Crystal & Symmetry & Functional & Calculated bandgap [eV] & measured \\
\hline
K₂NaGaP₂ & No. 72 & HSE & 2.3 & - \\
Ti5Pt & Cmmm & r²SCAN & 0.0 & - \\
LuAg₈Zn₁₆Ga₇S₃₂ & No. 121 & r2SCANh & 2.7 & - \\
Sn4SI6 & C2/m & HSE & 1.8 & - \\
HfGeS₃ & No. 62 & HSE & 1.7 & - \\
Mg₈Sc₁₅InO₃₂ & No. 166 & r2SCAN0 & 7.0 & - \\
Mg6MnO8 & Fm-3m & r2SCAN+U+rVV10 & 3.3 & - \\
hexagonal boron nitride & - & HSE & 5.5 & band gap 6.4 eV (hexagonal, approximate) \\